Simulation summary

formula	space group	theory	result
rhombohedral SrMgSe2	#166	r²SCAN+rVV10	single-axis rms displacement u_rms (Sr, 0 K) 0.043 Å; single-axis rms displacement u_rms (Mg, 0 K) 0.065 Å; single-axis rms displacement u_rms (Se, 0 K) 0.043 Å
triclinic Y3BiO7	#2	DFT-r2SCAN	single-axis rms displacement u_rms (Y, 0 K) 0.036 Å; single-axis rms displacement u_rms (Bi, 0 K) 0.026 Å; single-axis rms displacement u_rms (O, 0 K) 0.057 Å
orthorhombic CuPSe	#62	DFT-r2SCAN	single-axis rms displacement u_rms (Cu, 0 K) 0.049 Å; single-axis rms displacement u_rms (P, 0 K) 0.050 Å; single-axis rms displacement u_rms (Se, 0 K) 0.042 Å
tetragonal Ba2Sc2O5	#123	DFT-r2SCAN	single-axis rms displacement u_rms (Ba, 0 K) 0.039 Å; single-axis rms displacement u_rms (Sc, 0 K) 0.040 Å; single-axis rms displacement u_rms (O, 0 K) 0.065 Å
monoclinic La2MoO6	#14	DFT-r2SCAN	single-axis rms displacement u_rms (La, 0 K) 0.037 Å; single-axis rms displacement u_rms (Mo, 0 K) 0.035 Å; single-axis rms displacement u_rms (O, 0 K) 0.060 Å
1T-HfSe2	#164	r²SCAN+rVV10	single-axis rms displacement u_rms (Hf, 0 K) 0.035 Å; single-axis rms displacement u_rms (Se, 0 K) 0.040 Å
cubic GaAl3Sb4	#215	r²SCAN+rVV10	single-axis rms displacement u_rms (Ga, 0 K) 0.045 Å; single-axis rms displacement u_rms (Al, 0 K) 0.054 Å; single-axis rms displacement u_rms (Sb, 0 K) 0.039 Å
Heusler Ru2TiSn	#225	DFT-r2SCAN	single-axis rms displacement u_rms (Ru, 0 K) 0.031 Å; single-axis rms displacement u_rms (Ti, 0 K) 0.040 Å; single-axis rms displacement u_rms (Sn, 0 K) 0.030 Å
trigonal Y6MnSi2S14	#143	DFT-r2SCAN	single-axis rms displacement u_rms (Y, 0 K) 0.041 Å; single-axis rms displacement u_rms (Mn, 0 K) 0.049 Å; single-axis rms displacement u_rms (Si, 0 K) 0.047 Å; single-axis rms displacement u_rms (S, 0 K) 0.051 Å
orthorhombic Rb2AgNbS4	#70	r²SCAN+rVV10	single-axis rms displacement u_rms (Rb, 0 K) 0.060 Å; single-axis rms displacement u_rms (Ag, 0 K) 0.054 Å; single-axis rms displacement u_rms (Nb, 0 K) 0.041 Å; single-axis rms displacement u_rms (S, 0 K) 0.061 Å
tetragonal BeZnSn2As4	#121	DFT-r2SCAN	single-axis rms displacement u_rms (Be, 0 K) 0.070 Å; single-axis rms displacement u_rms (Zn, 0 K) 0.047 Å; single-axis rms displacement u_rms (Sn, 0 K) 0.038 Å; single-axis rms displacement u_rms (As, 0 K) 0.041 Å
MgZnF4	Pnc2	DFT-r2SCAN	single-axis rms displacement u_rms (Mg, 0 K) 0.050 Å; single-axis rms displacement u_rms (Zn, 0 K) 0.042 Å; single-axis rms displacement u_rms (F, 0 K) 0.060 Å
wurtzite InSb	-	r²SCAN+rVV10	single-axis rms displacement u_rms (In, 0 K) 0.044 Å; single-axis rms displacement u_rms (Sb, 0 K) 0.041 Å
trigonal Rb2GeF6	-	DFT-r2SCAN	single-axis rms displacement u_rms (Rb, 0 K) 0.052 Å; single-axis rms displacement u_rms (Ge, 0 K) 0.041 Å; single-axis rms displacement u_rms (F, 0 K) 0.068 Å
epsilon-Ti2N	-	DFT-r2SCAN	single-axis rms displacement u_rms (Ti, 0 K) 0.038 Å; single-axis rms displacement u_rms (N, 0 K) 0.049 Å
Ba6Sc2Al4O15	P2/c	DFT-r2SCAN	single-axis rms displacement u_rms (Ba, 0 K) 0.036 Å; single-axis rms displacement u_rms (Sc, 0 K) 0.043 Å; single-axis rms displacement u_rms (Al, 0 K) 0.042 Å; single-axis rms displacement u_rms (O, 0 K) 0.061 Å